Formula	Symmetry	System	Theory	Remark	Result
CoNb$_{8}$	I4/mmm	-	GGA-PBEsol	-	mean atomic volume 16.7 Å³ per atom
AgCu$_{5}$	P4/mmm	-	GGA-PBEsol	-	average DOS within approximately ±0.4 eV of the Fermi level 0.294 states/eV per atom
(100) O$_{6}$Ti$_{2}$V surface	Pnnm	t$_{film}$ = 9.3 Å	GGA-PBEsol	-	electron work function 5.06 eV
Co$_{2}$MoSi$_{3}$	R3m	-	HSEsol	-	theoretical electronic band gap 0.68 eV
aluminum monoxycarbide	R$\bar{3}$m	-	r2SCAN meta-GGA	-	a-axis lattice constant 3.060 Å; c lattice constant 29.21 Å
Al$_{2}$Cu$_{2}$HfPd$_{2}$Ti	P$\bar{4}$m2	-	GGA-PBEsol	-	reflectivity at 589 nm 49.62 %; n at 589 nm 2.841; k (589 nm) 2.794; n at 193 nm 1.183; k (193 nm) 2.301
Co$_{2}$Ge$_{3}$RhSc$_{3}$	Amm2	-	GGA-PBEsol	without LO-TO splitting	ω$_{max}$(Γ) 314 cm^-1
modified-fluorite ruthenium dioxide	-	Bi substituting for Ru (Bi$_\text{Ru}$), with 12.5% bismuth	DFT-LDA	-	average DOS within approximately ±0.4 eV of the Fermi level 0.591 states/eV per atom